First-principles data

Formula & Space group & System & Theory & Remark & Result \\
\hline
AgInSe2 & R-3m & Ca-for-In substitution (Ca_In), 25% Ca & DFT (PBEsol) & - & D(E) averaged from about 0.4 eV below to about 0.4 eV above E_F 0.425 states/eV per atom \\
Sr2SeBr2 & R-3m & 2D form, 1 layer & PBEsol+D3(BJ)+SOC & - & valence band maximum below the vacuum level 6.56 eV \\
ordered TaPtSi0.25Ge0.75 & Cm & - & DFT (r2SCAN) & - & transverse wave speed c_T in a polycrystalline solid 2.289 km s⁻¹; Θ_D (elastic) 303.1 K \\
Sc3BiSbTe & C2 & - & SOGGA & doubtful: it includes the strain energy of another functional's geometry & alloy formation enthalpy from the C2/c parent compounds Sc3Sb2Te and Sc3Bi2Te 0.127 meV per atom \\
KIn2ClBr2 & I4/mmm & - & LAK & - & theoretical widest band gap in the vicinity of the Fermi level 2.180 eV; theoretical highest occupied to lowest unoccupied eigenvalue gap 2.180 eV \\
SnCoGe & F-43m & - & optB88-vdW & - & theoretical E_g 0.00 eV \\
Co3Ni2O8 & C2/m & neutral vacant O site (Va_O) (next to 2 Co and 1 Ni), 26-atom cell & DFT (r2SCAN) & - & average displacement of first-nearest-neighbor atoms away from the defect site 0.078 Å; largest host-atom relaxation distance 0.143 Å \\
(001)-oriented LuVO3 surface & Pnma & 5.1 Å film & hybrid DFT (HSE06) & - & magnetic moment per atom 0.40 μB per atom \\
MnAl2 & Fddd & - & DFT-LDA & - & D(E) averaged from about 0.4 eV below to about 0.4 eV above E_F 0.722 states/eV per atom; DOS spin polarization near E_F -52.41 %; highest spin magnetic moment among all atomic sites 1.130 Bohr magnetons \\
Sr2Zn3As2O2 & I4/mmm & - & DFT (r2SCAN) & - & V/N 17.6 Å3/atom \\
LaYCo2 & Amm2 & neutral Co interstitial (Co_i), 28-atom cell, from the pure elements & DFT (PBEsol) & - & formation energy E_f 1.25 eV \\
rock-salt ZrN & - & Rh-for-Zr substitution (Rh_Zr), 1 in 16 & optB88-vdW & - & D(E) averaged from about 0.4 eV below to about 0.4 eV above E_F 0.319 states/eV per atom \\
(100)-oriented ordered InP0.6As0.4 surface & C2 & 4.7 Å film & hybrid DFT (HSE06) & doubtful: it includes the strain energy of another functional's geometry & E_surf 0.98 J/m² \\
(100)-oriented PbO2 surface & Pnma & 12.2 Å film & HSEsol+SOC & doubtful: it includes the strain energy of another functional's geometry & E_surf 0.64 J/m² \\
Fr2Tl3I5 & C2/m & (010) surface, 7.6 Å film & hybrid DFT (HSE06) & - & theoretical E_g 3.32 eV \\
MgAl2O4 & Cmcm & Nb-for-Mg substitution (Nb_Mg), 1 in 10 & DFT (r2SCAN) & - & theoretical widest band gap in the vicinity of the Fermi level 4.468 eV; theoretical highest occupied to lowest unoccupied eigenvalue gap 0.830 eV \\
Zr6FeAl2 & P-62m & neutral Al-on-Zr antisite defect (Al_Zr) (14-fold site), 27-atom cell & DFT (PBEsol) & - & D(E) averaged from about 0.4 eV below to about 0.4 eV above E_F 0.999 states/eV per atom \\
quadruple perovskite CaCu3Mn4O12 & Im-3 & - & r²SCAN+rVV10 & - & highest spin magnetic moment among all atomic sites 2.690 Bohr magnetons \\
WMoGeSi3 & Cmcm & - & DFT (r2SCAN) & - & theoretical E_g 0.00 eV \\
Ni7Sn & Fm-3m & - & OFR2 & - & D(E) averaged from about 0.4 eV below to about 0.4 eV above E_F 1.219 states/eV per atom; DOS spin polarization near E_F -48.95 %; highest spin magnetic moment among all atomic sites 0.685 Bohr magnetons \\
(100)-oriented Ag2SnS2Te surface & Cmc21 & 18.4 Å film & HISS & - & valence band maximum below the vacuum level 6.12 eV \\
(110)-oriented SrAg3Ga2 surface & C2/m & 8.2 Å film & DFT (r2SCAN) & - & electron work function 3.29 eV \\
(100)-oriented MgSc2Au2 surface & P4/mbm & 11.5 Å film & hybrid DFT (HSE06) & - & electron work function 3.47 eV \\
MgSc2Mn & P4/mmm & (110) surface, 8.9 Å film & DFT-LDA & - & magnetic moment per atom 0.47 μB per atom \\
(11-20)-oriented Co2Ag2Cu surface & R3m & 4.0 Å film & DFT (r2SCAN) & - & magnetic moment per atom 0.78 μB per atom \\
CaPt4Ag & F-43m & neutral vacant Pt site (Va_Pt), 24-atom cell, from the pure elements & DFT (r2SCAN) & - & formation energy E_f 1.90 eV \\
NbS2 & Cm & - & rVV10 & - & D(E) averaged from about 0.4 eV below to about 0.4 eV above E_F 0.735 states/eV per atom; Voigt–Reuss–Hill shear modulus 25.10 GPa; isotropic Young's modulus in the Voigt–Reuss–Hill (VRH) scheme 64.80 GPa; ν (Hill average) 0.291 \\
Y4Ru2Ag & R-3m & - & hybrid DFT (HSE06) & doubtful: it includes the strain energy of another functional's geometry & E_f -0.36 eV per atom \\
LaAuGaAl2 & Imm2 & (100) surface, 4.3 Å film & DFT (PBEsol) & - & theoretical E_g 0.00 eV \\
Al3PAsSb & C222 & neutral P-on-As antisite defect (P_As), 72-atom cell & PBEsol+D3 & - & theoretical widest band gap in the vicinity of the Fermi level 0.891 eV; theoretical highest occupied to lowest unoccupied eigenvalue gap 0.891 eV \\
WSe3 & Cmcm & - & BEEF-vdW & - & V/N 27.0 Å3/atom \\
HfPt2S2Se4 & C2/m & - & r²SCAN+D3(BJ) & doubtful & effective mass of electrons 0.74 m_0 \\